When the reaction Ru(cymene)(chd)* → Ru(cyclo[CH2CHCHCHCHCH])(cymene)* + H* on Ru(10-15) precovered with 5.9 NH per nm² (1.69 nm² cell, chd: 1,3-cyclohexadiene, cymene: p-cymene) is calculated with r²SCAN+rVV10//rev-vdW-DF2 (remark: the same calculation in rev-vdW-DF2 missed its lab check on clean surfaces' barriers; the layer rearranges into a higher form than its reference, and a lower one may exist; the search may have missed a lower arrangement of the layer), the energy of the transition state relative to the gas-phase reactant is -2.59 eV and the energy of the transition state less that on the clean surface, both relative to the gas is 3.76 eV. We ran rev-vdW-DF2 on *HCOOH → *COOH + *H on C6H6*-precovered Mo(110), 1.7 C6H6* nm⁻² (1.75 nm² cell) (remark: this method missed its lab check on clean surfaces' barriers; the barrier may be too high, as the path starts above the reactants' lowest state; any barrier to entering the layer is left out) and found that its energy of the transition state relative to the gas-phase reactant is -1.34 eV.